DFT results

Task: estimate the r2SCAN meta-GGA result for Y$_{3}$ONTe$_{2}$ (space group No. 62).
Answer: ΔH$_{f}$ -2.34 eV/atom

Task: estimate the r2SCAN+U+rVV10 result for Na$_{4}$MnCl$_{6}$F (space group No. 119).
Answer: ΔH$_{f}$ -1.86 eV/atom

Task: estimate the r2SCAN meta-GGA result for Sc$_{12}$Cu$_{6}$In (space group No. 204).
Answer: ΔH$_{f}$ -0.23 eV/atom

Task: estimate the r2SCAN meta-GGA result for PaCo$_{2}$Ir (space group No. 123).
Answer: ΔH$_{f}$ -0.41 eV/atom

Q: What does r2SCAN meta-GGA give for Na2MgCdCl6 (space group #146)?
A: The ΔH$_{f}$ is -1.88 eV/atom.

Task: estimate the r2SCAN meta-GGA result for CuAuSe$_{2}$S$_{2}$ (space group No. 11).
Answer: ΔH$_{f}$ -0.10 eV/atom

Q: What does r2SCAN+rVV10 give for LiCaBi (space group No. 62)?
A: The ΔH$_{f}$ is -0.97 eV/atom.

Q: What does r2SCAN meta-GGA give for MgNi$_{2}$IrB (space group No. 123)?
A: The ΔH$_{f}$ is -0.33 eV/atom.

Q: What does r2SCAN meta-GGA give for VCrRh$_{6}$ (space group No. 123)?
A: The ΔH$_{f}$ is -0.27 eV/atom.

Q: What does r2SCAN meta-GGA give for La$_{2}$TiPd$_{3}$Sb$_{4}$ (space group No. 115)?
A: The ΔH$_{f}$ is -0.89 eV/atom.

Q: What does r2SCAN meta-GGA give for La5InAl2 (space group I4/mcm)?
A: The ΔH$_{f}$ is -0.40 eV/atom.

Q: What does r2SCAN meta-GGA give for Ag$_{2}$Au$_{2}$Zn$_{5}$ (space group No. 12)?
A: The ΔH$_{f}$ is -0.08 eV/atom.

Q: What does r2SCAN meta-GGA give for Ir$_{2}$VSi (space group No. 123)?
A: The ΔH$_{f}$ is -0.63 eV/atom.

Task: estimate the r2SCAN meta-GGA result for ordered Co$_{3}$Ge$_{0.5}$Si$_{0.5}$ (space group No. 123).
Answer: ΔH$_{f}$ -0.11 eV/atom

Q: What does r2SCAN+rVV10 give for Y$_{3}$As$_{2}$ (space group No. 164)?
A: The ΔH$_{f}$ is -1.39 eV/atom.

Task: estimate the r2SCAN+rVV10 result for AgUBr6 (space group P-31m).
Answer: ΔH$_{f}$ -1.18 eV/atom

Q: What does r2SCAN+U give for NiIrF$_{6}$ (space group No. 163)?
A: The ΔH$_{f}$ is -1.91 eV/atom.

Q: What does r2SCAN meta-GGA give for Ca3Th2PuN6 (space group C2/m)?
A: The ΔH$_{f}$ is -1.56 eV/atom.

Q: What does r2SCAN meta-GGA give for K$_{2}$PbO$_{2}$ (space group No. 2)?
A: The ΔH$_{f}$ is -1.41 eV/atom.

Task: estimate the r2SCAN+rVV10 result for TlAuSnS$_{3}$ (space group No. 11).
Answer: ΔH$_{f}$ -0.37 eV/atom

Task: estimate the r2SCAN+rVV10 result for Cs3CaCe3S8 (space group R-3m).
Answer: ΔH$_{f}$ -2.02 eV/atom

Q: What does r2SCAN meta-GGA give for Au$_{8}$Ga$_{2}$Si (space group No. 12)?
A: The ΔH$_{f}$ is -0.03 eV/atom.

Q: What does r2SCAN meta-GGA give for GdIn$_{3}$S$_{6}$ (space group No. 11)?
A: The ΔH$_{f}$ is -1.14 eV/atom.

Task: estimate the r2SCAN meta-GGA result for NiPd$_{3}$Cu$_{6}$ (space group No. 11).
Answer: ΔH$_{f}$ -0.06 eV/atom

Task: estimate the r2SCAN+U result for Ca$_{2}$LuWO$_{6}$ (space group No. 12).
Answer: ΔH$_{f}$ -3.14 eV/atom

Task: estimate the r2SCAN+rVV10 result for C$_{20}$H$_{14}$Br$_{2}$ (space group No. 14).
Answer: ΔH$_{f}$ -0.01 eV/atom

Task: estimate the r2SCAN meta-GGA result for Ti3GaAl2 (space group Cmmm).
Answer: ΔH$_{f}$ -0.47 eV/atom

Q: What does r2SCAN meta-GGA give for Nb$_{4}$FeBi$_{2}$ (space group No. 140)?
A: The ΔH$_{f}$ is -0.03 eV/atom.

Task: estimate the r2SCAN+rVV10 result for Tl$_{3}$Bi$_{2}$PuS$_{6}$ (space group No. 12).
Answer: ΔH$_{f}$ -0.84 eV/atom

Task: estimate the r2SCAN meta-GGA result for Ti$_{2}$BiSb (space group No. 57).
Answer: ΔH$_{f}$ -0.40 eV/atom

Task: estimate the r2SCAN meta-GGA result for CaPt$_{3}$Ga$_{4}$ (space group No. 123).
Answer: ΔH$_{f}$ -0.79 eV/atom

Q: What does r2SCAN meta-GGA give for Ti3Ta2Mn3 (space group Immm)?
A: The ΔH$_{f}$ is -0.04 eV/atom.